crystal; symmetry; case; method; remark; result
aqueous cleavage of the Si-Sb bond of SiF3-SbH2 (a cluster model of antimony-doped silicon) by F⁻; -; 1 M etchant, 3 more waters treated explicitly, associative channel; ωB97M-V/C-PCM//B3LYP-D4; "this method missed its lab check; rough, as its top isn't a saddle"; "free energy of activation ΔG_act (25 °C, max. rise from reactants or any prior minimum) 43.0 kJ mol⁻¹; log10(k_Eyring/s⁻¹) per bond at 25 °C with 1 mol/L etchant 5.3"
parallel bilayer of GaSe-type AlSe on HfSe2 sliding from AbC AbbA to AbC BccB stacking; -; stacking sequence read from the bottom up, capital letters denote anions, lattice-matched by strain; optB86b-vdW; not checked against measurements; "in-plane lattice parameter a 3.740 Å; change in the electrostatic potential discontinuity, top-side minus bottom-side vacuum -71.1 mV; reversible 2D polarisation P_⊥ (half the absolute change in perpendicular dipole moment per unit area) 0.315 pC/m"
one H atom in Pd(100) (substitutional site, top surface layer); -; H off-centre in the vacancy, vacancy formation energy included; r2SCAN+rVV10 on rescaled rev-vdW-DF2 geometries; the same calculation in rev-vdW-DF2 missed its lab check on pure metals; "substitution energy of H for Pd, H from gaseous ½ H2, Pd returned to solid Pd 0.12 eV; segregation energy relative to the equivalent site 3.9 Å below the surface (negative if this site is favored) -0.77 eV"
homogeneous gas reaction in which HfHF3 and BH3 swap ligands to yield HfH2F2 and BH2F; -; -; CCSD(T)//ωB97X-D3(BJ); not checked against measurements; ΔH of reaction at 298 K 85.3 kJ mol⁻¹
dissociation of SiHCl3* into SiHCl2* and Cl* on the Si-terminated CoSi2(111) surface precovered with 16.1 Si atoms/nm²; -; 1.12 nm² surface supercell; optB88-vdW//rev-vdW-DF2; not checked against measurements; energy change of the surface reaction, each species adsorbed on its own -0.84 eV
initially bare VN(100), after replacing 3.0 N per nm² by 3 Cl each; -; removal of one surface atom as V(g), 0.67 nm² cell; r2SCAN+rVV10; "not checked against measurements; a rebuilt layer, which a real surface needn't reach; an upper bound; its electronic state is in doubt"; energy required for removal at the least strongly held site found, any ligands being taken from the surface 6.18 eV
Ge; Fd-3m; Ag on Ge's site at the Lomer edge dislocation, Burgers vector 1/2⟨110⟩, line along ⟨110⟩, glide plane (001), core structure: 5/7 ring, one defect per 16.1 Å of line; HSE06 on r2SCAN geometries; "not checked against measurements; an electronic state is unsure; the crystal between the cell's cores is strongly sheared"; "equilibrium charge state q at the dislocation core for E_F = E_VBM + 12% of E_g -1 e; most stable charge state in the bulk with the Fermi level 12% of the way up the gap 1 e; charge transition level ε(+1/0) in the bulk, relative to the VBM 0.10 eV; charge transition level ε(0/-1) in the bulk, relative to the VBM 0.21 eV; charge transition level ε(-1/-2) in the bulk, relative to the VBM 0.53 eV; charge transition level ε(-2/-3) in the bulk, relative to the VBM 0.71 eV"
S/TiN(100) with 11.2 S atoms nm⁻² adsorbed on the originally clean surface; -; reaction S(g) → S(surface), surface unit cell of 0.71 nm²; r2SCAN+rVV10; "not checked against measurements; a rebuilt layer, which a real surface needn't reach"; mean ΔE_rxn from zero up to this coverage -3.67 eV
monoclinic hafnium(IV) oxide; #14; defect pair of substitutional Ti on the Hf site and substitutional Sn on the Hf site (Ti_Hf–Sn_Hf), charge +1, spin 1/2, about C1 symmetry, nucleus: O with 1 Ti at 1.89 Å and 2 Hf at 2.16 to 2.21 Å, 2.58 Å from the atom with the most spin; PBEsol on HSE06 geometries; -; "isotropic part of the ¹⁷O hyperfine tensor -9.34 MHz; uniaxial hyperfine constant b of the oxygen-17 nucleus (A∥ = a + 2b) -17.9 MHz; eQV_zz/h at the ¹⁷O nucleus -1.81 MHz; Voronoi spin population of the atom 0.117 electrons"
hydroxylated α-Al2O3(0001) slab carrying 15.3 bridging OH groups per square nanometer of surface; -; "N atom (in a molecule with no bond to the surface; bonded to 2 C and Si; accepting an H bond from O) of intact adsorbed SiMe3(NMe2), coverage 0.73 × 10¹⁴ cm⁻²"; PBEsol ΔSCF on r2SCAN+rVV10 geometries; not checked against measurements; ΔE_B(N 1s) relative to N bound to one Si and 2 C in gaseous (CH3)3SiN(CH3)2 -0.53 eV
wurtzite indium mononitride; #186; substitutional Ir on the In site (Ir_In); r2SCAN with HSE06 band edges; "a charge may not be stable; this method missed its lab check"; maximum stable charge state, q_max 3 e
reaction Ni(CH2CHCH2)(Cp)* → Ni(Cp)* + CH2CHCH2* on Ni/Si-terminated NiSi(111) precovered with 2.6 N(CH3)2 per nm²; -; 1.16 nm² surface supercell; harmonic transition-state theory on RPBE//rev-vdW-DF2; "the layer rearranges into a higher form than its reference, and a lower one may exist; the barrier may be too high, as the path starts above the reactants' lowest state; may be too fast, as any rise to the separated fragments isn't counted; the reactant is unbound in this method, so this means little"; "decadic logarithm of the forward rate coefficient in s⁻¹ at 200 °C 5.2; decadic logarithm of the forward rate coefficient in s⁻¹ at 300 °C 6.6; decadic logarithm of the forward rate coefficient in s⁻¹ at 400 °C 7.7"
SiO2(101) (α-cristobalite, 4.9 single silanols/nm²); -; band of the antisymmetric Si-O stretch of O bonded to two Si (one mode per cell) at the reacting site before the step O-SiMe3* + ZrCl4 → O-ZrCl3* + SiMe3Cl (earlier: SiMe3(NMe2) binds at O-H and loses NMe2 as HNMe2), 1.6 nm² supercell; DFT-PBEsol; "not checked against measurements; rough, from few k-points"; IR band intensity per simulation cell (sum over both field directions parallel to the surface) 12 km/mol
GaAl3P4; #215; substitutional Pt on the Ga site (Pt_Ga), alloy with ordered site occupancies; r2SCAN with HSE06 band edges; "spin-orbit coupling matters here, and is left out; less sure for a partly filled d or f shell"; "(+1/0) level relative to the valence band maximum 0.65 eV; (+1/0) level's depth below the conduction band minimum 1.66 eV; (0/-1) level relative to the valence band maximum 1.38 eV; (0/-1) level's depth below the conduction band minimum 0.93 eV; (-1/-2) level relative to the valence band maximum 1.91 eV; (-1/-2) level's depth below the conduction band minimum 0.40 eV"
IrAl; #221; random distribution of Cl on the Ir sublattice, concentration 12% on the iridium sublattice, 6.1 per 100 sites overall, frozen ions, orientationally averaged; PBEsol + Kubo-Greenwood; "spin-orbit coupling, which is left out, would probably raise it; many defects may have changed form on relaxing; not fully relaxed"; "residual electrical resistivity 141 uOhm cm; residual resistivity per unit defect concentration 23 μΩ cm per % of sites"
Langmuir–Hinshelwood step RuF5* + B* → RuF4* + BF* on the (0001) surface of Ru precovered with 23.6 B per nm²; -; 1.02 nm² surface supercell; RPBE//rev-vdW-DF2; "the layer has a lower arrangement that the search missed; the surface itself rearranges; the search may have missed a lower arrangement of the layer; only an estimate, as no saddle converged; the top lies below the separated reactants or products"; TS energy shift, covered minus clean surface, gas-referenced -1.48 eV
gaseous Al(CH2Ph)Cl2; -; name: (benzyl)dichloroaluminium; binary-encounter-Bethe (BEB) theory on G0W0 levels//ωB97X-D3(BJ); this method missed its lab check; peak total electron-impact ionisation cross-section 26.1 Å²
amorphous Ga-Zn oxide (Ga:Zn = 5:1); -; "Ga atom (bonded to 4 O; 2.53 Å from the defect) at interstitial H (charge +1; as a hydroxyl; nearest metals Ga at 2.5 Å, Ga at 2.6 Å, Ga at 2.6 Å, Ga at 2.7 Å and Ga at 3.3 Å)"; LAK on r2SCAN geometries; "such values missed their lab check; a learned potential made the glass; includes a lasting rearrangement of the glass"; nuclear quadrupole coupling constant C_Q of ⁷¹Ga 29.5 MHz
rhombohedral lanthanum aluminium oxide; #167; substitutional Si on the O site (Si_O); DFT-r2SCAN; -; "unpaired electron count at charge -2 0.0; m_loc(Si), q = +3, PAW-sphere projection 0.24 μB; m_loc(Si), q = -1, PAW-sphere projection 0.23 μB"
tetragonal rutile tin(IV) oxide; -; substitutional Zn on the Sn site (Zn_Sn), charge 0, spin 1, about C2v symmetry, nucleus: Sn with 6 O at 2.01 to 2.08 Å, 4.71 Å from the atom with the most spin, mean of 2 alike; r2SCAN on HSE06 geometries; a lower, rearranged state exists; Voronoi spin population of the atom -0.001 electrons
adsorbate-free rutile-type GeO2(110); -; ordered monolayer of the phosphonic acid C10H6F17O3P (R-PO(OH)2 → RPO3H* + H*, R = 1H,1H,2H,2H-perfluorodecyl, H* on a surface anion); rev-vdW-DF2; "not checked against measurements; sensitive to the slab's thickness; a small difference, which magnifies errors; at one density or more, a proton has passed between the heads, so the equation gives their average form"; energy change per molecule added on taking the packing density from 2.80 to 3.74 per nm² (negative if energy is released) -1.8 eV
wurtzite gallium mononitride; -; defect pair of Be at an interstitial site and substitutional Mn on the Ga site (Be_i–Mn_Ga), charge +1, spin 5/2, about Cs symmetry, nucleus: Ga with 4 N at 1.91 to 1.96 Å, 3.18 Å from the atom with the most spin, mean of 2 alike; DD-PBE0 on HSE06 geometries; the isotropic part lacks core polarization; "A_iso(⁶⁹Ga) 9.61 MHz; axial hyperfine coupling constant b of ⁶⁹Ga (with A∥ = a + 2b) 0.84 MHz"
bare β-Si3N4(0001); -; "I atom (bonded to Si, and to Si of the surface; one of 2 alike) of intact adsorbed SiH2I2, coverage 0.67 per nm²"; r2SCAN+rVV10; "the surface is metastable, as it has a lower form; at best metastable, as a reacted form is lower"; "bond distance R(I–Si) 2.49 Å; I–Si bond length to the surface 2.74 Å; height h above the top non-H atom of the adsorbate-free slab 1.9 Å"
hydroxylated hexagonal La2O3(0001) (10.0 OH/nm²); -; "C atom (bonded to H and 2 C; one of 5 alike) of intact adsorbed aniline, coverage 0.83 × 10¹⁴ cm⁻²"; HSE06 ΔSCF on r2SCAN+rVV10 geometries; "its lab check passed, but had no case like this; one of several forms of this termination; the surface is metastable, as it has a lower form; a bond of the surface opens; a little less sure, as it converged slowly"; E_B(C 1s) (adsorbate-free surface E_vac = 0, calibrated to one experimental line) 289.02 eV
fluorinated β-phase Ga2O3(010) with 11.6 F per square nanometre; -; ligand transfer F* + SiBr4 → Br* + SiFBr3, which hands Br to a top Ga atom (originally bonded to 3 F and 2 O), surface unit cell of 1.37 nm²; r2SCAN+rVV10; "not checked against measurements; the surface is metastable, as it has a lower form"; "energy of the deepest minimum found relative to the separated reactants -1.96 eV; ΔE_r from the lowest-energy bound state found to the separated products 0.82 eV"
amorphous InGaZnO4; -; reaction Ga-O + H2O → Ga-OH + H-O of one molecule with one Ga-O bond, at one 1.84 Å bond picked for a low transition state and for a low product, with the attacked Ga bonded to 4 O, and the leaving O to 2 Ga and 1 Zn at angles of 111° and 123° to the bond; r2SCAN+rVV10; "a learned potential made the glass; other bonds change too; the molecule splits at another bond first; the attacked bond doesn't fully break"; zero-point vibrational energy correction to the reaction energy (isolated molecule and bare glass as reactants) 0.11 eV
wurtzite aluminium nitride; #186; substitutional P on the Al site (P_Al), total spin moment of 1 μB in the -1 charge state and 0 μB in the -2 charge state; DFT-r2SCAN; "one charge is never the lowest (negative U); this method missed its lab check"; "(-1/-2) level relative to the valence band maximum 4.00 eV; (-1/-2) level's depth below the conduction band minimum 0.90 eV"
CHCCCHCCO adsorbed on the Ir(100) surface; -; -; r2SCAN+rVV10//rev-vdW-DF2; the same calculation in rev-vdW-DF2 missed its lab check; formation energy relative to CH4(g), H2O(g) and H2(g) 6.97 eV
heavily doped BP (F-43m) with 1.56% substitution of B by C ([C] = 6.7×10²⁰ cm⁻³); -; periodic charge-neutral doping, pristine r2SCAN lattice constants, SOC not included; HSE06 on r2SCAN geometries; not checked against measurements; Ω_cell × rms electron–dopant matrix element M_kk′ for k and k′ 0.69 Å⁻¹ apart at 0.04 eV from the band edge 79 eV Å³
carbon; #227; substitutional In (In_C), charge 0, spin 1/2, about C3v symmetry, nucleus: C with 3 C at 1.49 Å and 1 In at 1.95 Å, with the most spin; PBEsol on HSE06 geometries; -; "¹³C Fermi contact term a 31.1 MHz; ¹³C anisotropic hyperfine parameter b (A∥ = a + 2b) 41.9 MHz; Voronoi spin population of the atom 0.338 electrons"
adsorbed NF3 on rutile TiO2(110) after chlorination to 2.6 terminal plus 2.6 bridging Cl per nm²; -; 0.87 intact molecules per nm²; rev-vdW-DF2//r2SCAN+rVV10; "not checked against measurements; depends on the slab's thickness"; adsorption energy (negative if bound) -0.33 eV
NiF2(110) facet; -; reaction Ni* + F* + C2H6(g) → Ni(C2H5)* + HF(g) at a top Ni atom (originally bonded to 5 F), surface unit cell of 1.20 nm²; rev-vdW-DF2//r2SCAN+rVV10; not checked against measurements; energy change on ligand uptake 1.38 eV